Simulation summary

According to r2SCAN-D4//PBE0-D3(BJ), the gas-phase reaction Ag(NEtMe) → AgH + MeN=CHMe (remark: not checked against measurements) has an enthalpy of reaction at 298 K of 28.7 kJ mol⁻¹.
According to DLPNO-CCSD(T)/CBS//B3LYP-D4 plus ωB97M-V/SMD solvation, the Ge-O hydrolysis step in acidic wet etching of SiGe (modeled by the GeH₂(SiH₃)-OH cluster) with aqueous H₃O⁺ (3 further explicit waters, etchant at 1 mol/L, associative path) (remark: this method missed its lab check; no saddle was found, so a constrained structure stands in for it) has a G_rel(TS2) at 25 °C (Ge–O bond rupture, isolated reactants = 0) of 31.4 kJ mol⁻¹.
According to DFT (PBEsol), C_In in indium phosphide (neutral, 1 unpaired electron, C relaxed off the site) has a C–P distance for the 3 nearest P atoms among the neighbors of C and of its initial site of 1.85 angstrom, a longitudinal force constant between C and each of the 3 nearest P atoms neighboring it or its starting site of 8.8 eV/Å², a distance r(C–P) to the 4th nearest P (counting atoms neighbouring C or its site before relaxation) of 3.05 angstrom and a C–P bond-stretching force constant (4th closest P atom among the neighbours of C and of its original site) of 0.0 eV/Å².
At the DFT (PBEsol) level, Ga on Cu's site at the 1/2⟨110⟩ edge dislocation in Cu [Fm-3m] (Burgers vector 1/2⟨110⟩, line along ⟨112⟩, glide plane (111), one defect per 8.7 Å of line) shows a shortest interatomic distance to Ga at the core of 2.46 angstrom, a Löwdin Q(Ga), core site of -1.46 e, a separation between the most favourable binding site and the centre of the dislocation core of 3.0 angstrom and a ΔV/V (Voronoi) of its most favorable site in the clean core of 5.2 %.
According to optB88-vdW//rev-vdW-DF2, the reaction SiH3F* → SiH3* + F* on Mo(321) (remark: the same calculation in rev-vdW-DF2 missed its lab check; it probably has a faster way to split; only an estimate, as no saddle converged) has a forward activation barrier from the adsorbed reactant of 0.61 eV and an apparent activation energy relative to the gas-phase reactant of -1.52 eV.
According to transition-state theory on optB88-vdW//r2SCAN+rVV10, tetrakis(dimethylamido)hafnium adsorbed on a full inhibitor layer of HCOOH (bound by HCOOH + OH* → CHO2* + H2O; 4.1 per nm²) on OH-terminated amorphous SiO₂ (4.1 OH nm⁻²) (1.45 nm² cell) (remark: not checked against measurements; one patch of a glass that a learned potential made; the slab has a lower form; with estimated vibrations) has a log10 of the molecular desorption rate constant in s⁻¹ at 150 °C of 10.9.
According to r2SCAN on r2SCAN+rVV10 geometries, an N atom (bonded to 2 C and Hf, and to Hf of the surface; one of 2 alike) of intact adsorbed Hf(NEtMe)4 on bare monoclinic HfO2(-111) (coverage 0.76 per nm²) has a Bader effective charge of nitrogen in the ground state of -1.31 e, a Bader charge on N in the core-hole state, including the charge of the hole of -1.21 e, an extra electrons in the adsorbate's Bader volumes with the core hole relative to the ground state (overestimate of charge transfer) of 0.21 and a range of initial-state N 1s core-level shifts among like atoms (max − min) of 0.33 eV.
According to DD-RSH-CAM, Bᵢ in α-aluminium fluoride [R3̄c] (remark: a lower state may be missing; this method missed its lab check on levels) has an E_ZPL (hole capture, initial charge 0) of 9.60 eV, an E_rel (h⁺ capture at q = 0) of 2.71 eV, a mean energy of the phonons coupled to hole capture by a centre of charge 0 of 102 meV, a classical hole capture barrier (q = 0) of 4.37 eV, an emission peak energy for radiative hole capture in charge state 0 of 6.89 eV and a PL FWHM (300 K, hole capture, initial charge 0) of 1.26 eV.
At the r2SCAN with spin–orbit coupling + Boltzmann transport with a constant mean free path level, Ag₃Sb [Pmmn] (r2SCAN structure, axes a < c < b) (remark: not checked against measurements) shows a transverse orbital magnetoresistance Δρ/ρ at Bλ = 100 T nm (averaged over three axes) of 3.5 %, a transverse orbital magnetoresistance Δρ/ρ at Bλ = 1000 T nm (averaged over three axes) of 92 %, a three-axis-averaged longitudinal orbital magnetoresistance at Bλ = 100 T·nm of 1.3 % and a three-axis-averaged longitudinal orbital magnetoresistance at Bλ = 1000 T·nm of 23 %.
According to r2SCAN+rVV10, the reaction N-H* + Si(nPr)(OMe)3 → N-Si(nPr)(OMe)2* + MeOH (Si(nPr)(OMe)3 = trimethoxy(propyl)silane) on AlN(0001) with 75% of the surface Al atoms bearing NH₂ and 25% bearing NH₃ (1.00 nm² cell) (remark: the polar slab has an unscreened field) has a H–O separation at the saddle point for the bond that forms of 1.06 angstrom, a Si–N separation at the saddle point for the bond that forms of 1.75 angstrom, a dTS(N–H) of the bond cleaved in the reaction of 1.48 angstrom, a dTS(Si–O) of the bond cleaved in the reaction of 2.32 angstrom, a lower limit on the imaginary-mode wavenumber at the TS of 83 cm-1 and a ZPE correction to the transition-state energy, relative to the separated reactants of 0.04 eV.
According to HSE06 on r2SCAN+rVV10 geometries, antipolar orthorhombic (Pbca) Hf0.5Zr0.5O2 with Gd on 6.25% of the cation sites and compensating vacancies on 1.56% of the O sites (clamped to the polar phase's (111) plane at 0% biaxial strain, in its own lowest orientation, one quasi-random Hf15Zr15Gd2O63 cell) (remark: not checked against measurements; 4f levels left out) has an offset of the highest occupied level from that of the polar Pca2_1 film, aligned at the anions of -0.09 eV and an E_CBM − E_CBM(polar Pca21 film), aligned at the anions of 0.08 eV.
According to harmonic transition-state theory on optB88-vdW//rev-vdW-DF2, CO* dissociation to C* and O* on Rh(111) at a precoverage of 6.0 CO nm⁻² (1.01 nm² cell) (remark: the same calculation in rev-vdW-DF2 missed its lab check on clean surfaces' barriers) has a log10 of the forward rate constant in s⁻¹ at 200 °C of -19.5, a log10 of the forward rate constant in s⁻¹ at 300 °C of -14.1, a log10 of the forward rate constant in s⁻¹ at 400 °C of -10.2, a log10 of the backward rate constant in site⁻¹ s⁻¹ at 300 °C and unit coverages of -0.7 and a log10 of the reactive sticking coefficient at 300 °C, neglecting site blocking by the layer of -14.0.
At the DD-RSH-CAM level, C_N in beta-silicon nitride (on the 2c site with 3 Si neighbours at a mean 1.73 Å) (remark: this method missed its lab check) shows a transition level ε(+/0) measured from the VBM of 1.66 eV, a donor ionization energy (+/0) of 5.22 eV, an acceptor ionization energy (0/-) of 3.23 eV and a transition level ε(0/-) measured down from the CBM of 3.65 eV.
At the HSE06 on r2SCAN geometries level, an H atom (neighbours In at 1.77 Å (which has 4 O); nearest O at 2.69 and 2.79 Å) at interstitial H (charge -1; as H on metal; nearest metals In at 1.8 Å, In at 2.9 Å, Zn at 3.3 Å, In at 3.4 Å and Zn at 3.5 Å) in low-density a-InGaZnO₄ (ρ = 5.24 g/cm³) (remark: such values missed their lab check, which had only other elements; a learned potential made the glass; usually not the lowest form at this charge) shows a C_Q(²H) of 0.050 MHz and an asymmetry parameter η of the electric field gradient tensor of 0.13.
According to B3LYP-D4/C-PCM with no outer waters, the [In(C₃H₄N₂)(H₂O)₅]³⁺ complex in water (octahedral, singlet, ligand bound by 1 ring N, protonated at ring N; ligand, in any protonation state: imidazole) has a harmonic wavenumber of the highest-frequency mode of 3794 cm-1.
According to scalar-relativistic Hartree-Fock, a neutral F atom interacting with a neutral Mg atom in vacuum (lowest electronic state found, head-on collision, by centre-of-mass energy) (remark: not checked against measurements) has a distance of closest approach r0 at E = 1 eV of 1.320 angstrom, a distance of closest approach r0 at E = 3 eV of 1.266 angstrom, a distance of closest approach r0 at E = 10 eV of 1.149 angstrom, a distance of closest approach r0 at E = 30 eV of 0.987 angstrom, a distance of closest approach r0 at E = 100 eV of 0.720 angstrom and a distance of closest approach r0 at E = 300 eV of 0.4924 angstrom.
At the r2SCAN on HSE06 geometries level, Si on Zr's site in monoclinic ZrO2 [P21/c] (charge +1, spin 1/2, about C1 symmetry, nucleus: O with 1 Si at 1.62 Å and 2 Zr at 2.17 to 2.19 Å, 2.73 Å from the atom with the most spin) shows a ¹⁷O quadrupole coupling constant of -2.55 MHz and a spin density integrated over the atom's Voronoi cell of 0.018 electrons.
According to r2SCAN+rVV10, one Na atom on a free-standing pristine HfS₂ monolayer with the octahedral 1T structure (remark: not checked against measurements; may not be converged) has a penetration barrier through the sheet from the landing site of 5.27 eV.
According to r2SCAN meta-GGA, an In atom (with a share of the trapped electrons; neighbours O at 2.15, 2.17 and 2.18 Å; H at 2.43 Å; nearest metal Ga at 2.68 Å; 1.63 Å from the defect) at an O vacancy holding one H (charge -1; as H on metal; the missing O was bonded to 1 In and 2 Ga; nearest metals In at 1.6 Å, Ga at 1.7 Å, Ga at 2.0 Å, Zn at 3.4 Å and In at 3.8 Å) in amorphous InGaZnO_x (In/Ga/Zn molar ratio 1/2/1) (remark: such values missed their lab check, which had only other elements; a learned potential made the glass; metals trap two of the electrons, and in HSE06 such forms are almost never as stable as charge +1) has an indium-115 quadrupolar coupling C_Q of -382 MHz and an asymmetry parameter η of the electric field gradient tensor of 0.47.
At the ωB97X-D3(BJ) level, gaseous CuI2 (name: copper diiodide) shows a zero-point energy of 0.034 eV.
At the ωB97M-V/SMD//B3LYP-D4 with 12 explicit outer waters level, [SnCl₂(H₂O)₂] in water (seesaw, singlet) shows a total IAO charge on the outer water molecules of 0.06 e.
According to r2SCAN+rVV10, the tetragonal (P42/nmc) phase of ZrO₂ doped with Be on 9.38% of cation sites, with 4.69% of the O sites vacant for charge compensation (stress-free, one quasi-random Zr29Be3O61 cell) (remark: the tetragonal cell is distorted, and is tetragonal only on average) has an ECN(Be) of 3.5, a mean Be bond length of 1.604 angstrom, an ECN(Zr) of 6.5, a mean Zr bond length of 2.139 angstrom, an ECN(O) of 3.1 and a mean O bond length of 2.068 angstrom.
According to HSE06 hybrid DFT, vanadium (V, which isn't a vacancy) on Ga's site in zinc-blende GaP [F-43m] (remark: this method missed its lab check on levels) has a PL FWHM (300 K, hole capture, initial charge -1) of 0.26 eV.
According to B2GP-PLYP-D3(BJ)//ωB97X-D3(BJ), the gas-phase dissociative ionization e⁻ + Hhfac → CF3CCHC(O)CF3 + OH⁺ + 2 e⁻ (parent molecule: hexafluoroacetylacetone (enol)) (remark: this method's mean absolute error is over its lab check's limit) has a thermodynamic energy threshold E_thr at 0 K of 18.12 eV.